DFT (r2SCAN) predicts that Sc2VGaC in P4/mmm has an EFG tensor eigenvalue Vzz for Sc of -8.80 ×10²¹ V/m², an electric field gradient asymmetry η at the scandium nucleus of 0.17, a size of the Sc NMR quadrupolar coupling CQ of 46.8 MHz, a maximum scandium nuclear quadrupole resonance (NQR) frequency of 10.0 MHz, an EFG tensor eigenvalue Vzz for V of -15.3 ×10²¹ V/m² and an electric field gradient asymmetry η at the vanadium nucleus of 0.00.
r2SCAN+rVV10 predicts that C11H13ClN2O5S in P-1 has a cell volume per atom of 9.7 Å3/atom.